Calculated properties

At the r²SCAN+rVV10 level, monoclinic VAg₂As₂ in C2/m, no. 12 (remark: the magnetic order is undecided) shows a largest atomic moment of 1.14 μB, a magnetisation of 0.16 T, a size of the spin polarisation at Fermi level of 30 % and a lead of parallel spins over the best other order of 3 meV per magnetic atom.

At the r2SCAN meta-GGA level, NbV2Ga in P42/mmc shows a largest atomic moment of 1.49 μB, a magnetisation of 0.00 T, a size of the spin polarisation at Fermi level of 0.00 % and a lead of parallel spins over the best other order of -41 meV per magnetic atom.